Simulation summary

Crystal, Space group, Method, Remark, Formation energy from the elements [eV/atom]
LiGaTe2, P3m1, r²SCAN+rVV10, -, -0.32
Sr2CuO2F, R-3m, r2SCAN meta-GGA, -, -2.63
MoCu6Zn, P4/mmm, r2SCAN meta-GGA, -, 0.19
MgTiAgIn, P4mm, DFT (PBEsol), -, -0.12
CsAuTe, Cmcm, r2SCAN meta-GGA, -, -0.81
Rb2CsNbSe4, I-42m, SevenNet-0 (machine-learned potential), doubtful: it relaxed to a cell whose proportions differ from the given one's by over 8%, -1.09
TiCu2Al, F-43m, LAK, -, -0.14
TiTaIr2, Pm, optB88-vdW, -, -0.74
In2Al2As3P, Amm2, PET-OMAD-S (machine-learned potential), -, -0.32
AgPCO, P21/m, DFT-LDA, -, -0.09
MnNiIrSn, Pmmm, DFT (PBEsol), -, -0.11
TaNbAu2, P4/mmm, r2SCAN meta-GGA, -, -0.09